DFT results

Task: estimate the r²SCAN result for Sn2BiSbSe5 (010) [Cm] (11.7 Å film).
Answer: nearest-neighbor distance averaged over all atoms 2.694 Å, film thickness measured between the outermost atomic centers 9.306 Å and closest atom–atom distance 2.568 Å

Q: What does PBEsol give for Sb incorporated on the In sublattice (SbIn) in PdIn [Pm-3m] (1 in 16) (remark: doubtful)?
A: The ΔE_sub is 0.6 eV.